First-principles data

formula; symmetry; theory; result
Ca6Ga2O; P21/c; r2SCAN meta-GGA; "average partial charge on calcium by Bader partitioning 1.25 e; average partial charge on gallium by Bader partitioning -2.70 e; average partial charge on oxygen by Bader partitioning -1.59 e"
CeIn2GaCl6; P21/c; r2SCAN+U; "average partial charge on cerium by Bader partitioning 2.08 e; average partial charge on indium by Bader partitioning 0.81 e; average partial charge on gallium by Bader partitioning 0.78 e; average partial charge on chlorine by Bader partitioning -0.75 e"
YAgZnAl; #216; r2SCAN meta-GGA; "average partial charge on yttrium by Bader partitioning 1.56 e; average partial charge on silver by Bader partitioning -1.15 e; average partial charge on zinc by Bader partitioning -0.74 e; average partial charge on aluminum by Bader partitioning 0.33 e"
Ti2Rh3Al; P-3m1; r2SCAN meta-GGA; "average partial charge on titanium by Bader partitioning 1.48 e; average partial charge on rhodium by Bader partitioning -1.61 e; average partial charge on aluminum by Bader partitioning 1.87 e"
Y7PtS5; Cmcm; r2SCAN meta-GGA; "average partial charge on yttrium by Bader partitioning 1.63 e; average partial charge on platinum by Bader partitioning -2.92 e; average partial charge on sulfur by Bader partitioning -1.70 e"
LaAu2Sn2; P4/nmm; r2SCAN meta-GGA; "average partial charge on lanthanum by Bader partitioning 1.61 e; average partial charge on gold by Bader partitioning -1.09 e; average partial charge on tin by Bader partitioning 0.28 e"
Ti2IrZn5; #55; r2SCAN meta-GGA; "average partial charge on titanium by Bader partitioning 1.36 e; average partial charge on iridium by Bader partitioning -1.57 e; average partial charge on zinc by Bader partitioning -0.23 e"
BaMg3Ag2; #191; r2SCAN meta-GGA; "average partial charge on barium by Bader partitioning 1.16 e; average partial charge on magnesium by Bader partitioning 1.10 e; average partial charge on silver by Bader partitioning -2.23 e"
C13H19N5O3; #2; r2SCAN+rVV10; "average partial charge on carbon by Bader partitioning 0.66 e; average partial charge on hydrogen by Bader partitioning 0.09 e; average partial charge on oxygen by Bader partitioning -1.25 e; average partial charge on nitrogen by Bader partitioning -1.32 e"
Sr2Ru2P2N; C2/m; r2SCAN meta-GGA; "average partial charge on strontium by Bader partitioning 1.40 e; average partial charge on ruthenium by Bader partitioning 0.09 e; average partial charge on phosphorus by Bader partitioning -0.85 e; average partial charge on nitrogen by Bader partitioning -1.30 e"
Sr2Zn2Al; #12; r2SCAN meta-GGA; "average partial charge on strontium by Bader partitioning 1.27 e; average partial charge on zinc by Bader partitioning -1.14 e; average partial charge on aluminum by Bader partitioning -0.25 e"
SnIrSe3; #11; r2SCAN+rVV10; "average partial charge on tin by Bader partitioning 1.01 e; average partial charge on iridium by Bader partitioning 0.25 e; average partial charge on selenium by Bader partitioning -0.42 e"
C16H18ClNO3; #4; r2SCAN+rVV10; "average partial charge on carbon by Bader partitioning 0.14 e; average partial charge on hydrogen by Bader partitioning 0.16 e; average partial charge on oxygen by Bader partitioning -1.25 e; average partial charge on nitrogen by Bader partitioning -1.19 e; average partial charge on chlorine by Bader partitioning -0.27 e"
RbCr4TiSe8; C2/m; r2SCAN meta-GGA; "average partial charge on rubidium by Bader partitioning 0.84 e; average partial charge on chromium by Bader partitioning 1.25 e; average partial charge on titanium by Bader partitioning 1.65 e; average partial charge on selenium by Bader partitioning -0.93 e"
Y3CuSn3; #12; r2SCAN meta-GGA; "average partial charge on yttrium by Bader partitioning 1.56 e; average partial charge on copper by Bader partitioning -0.61 e; average partial charge on tin by Bader partitioning -1.35 e"
Mg6Au5Sn; Immm; r2SCAN meta-GGA; "average partial charge on magnesium by Bader partitioning 1.61 e; average partial charge on gold by Bader partitioning -1.75 e; average partial charge on tin by Bader partitioning -0.94 e"
Ba4TiSn3Si12O36; P312; r2SCAN meta-GGA; "average partial charge on barium by Bader partitioning 1.71 e; average partial charge on titanium by Bader partitioning 2.46 e; average partial charge on tin by Bader partitioning 2.71 e; average partial charge on silicon by Bader partitioning 3.33 e; average partial charge on oxygen by Bader partitioning -1.60 e"
Zr2Pt9Zn; #123; r2SCAN meta-GGA; "average partial charge on zirconium by Bader partitioning 1.95 e; average partial charge on platinum by Bader partitioning -0.52 e; average partial charge on zinc by Bader partitioning 0.76 e"
IrCuZn3; #12; r2SCAN meta-GGA; "average partial charge on iridium by Bader partitioning -0.97 e; average partial charge on copper by Bader partitioning -0.06 e; average partial charge on zinc by Bader partitioning 0.34 e"
Y3ZnTe2; Immm; r2SCAN+rVV10; "average partial charge on yttrium by Bader partitioning 1.62 e; average partial charge on zinc by Bader partitioning -1.86 e; average partial charge on tellurium by Bader partitioning -1.50 e"
FeCoAlB2; #38; r2SCAN meta-GGA; "average partial charge on iron by Bader partitioning -0.16 e; average partial charge on cobalt by Bader partitioning -0.35 e; average partial charge on aluminum by Bader partitioning 1.92 e; average partial charge on boron by Bader partitioning -0.71 e"
Y6GeTe2Se3; C2/m; r2SCAN+rVV10; "average partial charge on yttrium by Bader partitioning 1.68 e; average partial charge on germanium by Bader partitioning -2.26 e; average partial charge on tellurium by Bader partitioning -1.48 e; average partial charge on selenium by Bader partitioning -1.63 e"
C16H16Ag2F6N2O6S4; #2; r2SCAN+rVV10; average partial charge on fluorine by Bader partitioning -0.68 e
C20H28NiS6; #2; r2SCAN+rVV10; "average partial charge on nickel by Bader partitioning 0.60 e; average partial charge on carbon by Bader partitioning -0.08 e; average partial charge on hydrogen by Bader partitioning 0.01 e; average partial charge on sulfur by Bader partitioning 0.10 e"